Formula  Symmetry  experiment  Method  Remark  E_f [eV atom⁻¹]
hexagonal AgCuZr  P-6m2, No. 187  -  DFT-LDA  -  -0.11
tetragonal AuMgSc2  P4/mmm, No. 123  -  MACE-MPA-0 (machine-learned potential)  -  -0.44
GaAl2AsBi2  P3m1  -  r²SCAN  -  -0.12
tetragonal BrCl4NbRb2Se  I4mm, No. 107  -  GGA-PBEsol  -  -1.53
rhombohedral HfO3Sr  R-3, No. 148  HfO3Sr (monoclinic): formation enthalpy -1827 kJ/mol  DFT-LDA  -  -3.73
trigonal As3Ga2In4Sb3  P3m1, No. 156  -  GGA-PBEsol  -  -0.09
orthorhombic AsGa2Sb  Pmm2, No. 25  -  r²SCAN  -  -0.32
orthorhombic CuI2Rb3  Immm, No. 71  -  LAK  doubtful: it includes the strain energy of another functional's geometry  -1.11
rhombohedral Ca2SiZn3  R-3m, No. 166  -  MACE-MPA-0 (machine-learned potential)  -  -0.32
cubic As3BiTl4  P-43m, No. 215  -  DFT-LDA  -  0.17
tetragonal MnNi2Pd  P4/mmm, No. 123  -  RPA@PBEsol  doubtful: it includes the strain energy of another functional's geometry  -0.19
Ta3Si  Pm-3m  Ta3Si (P42/n): formation enthalpy -37 kcal/mol (298 K)  r²SCAN  -  -0.18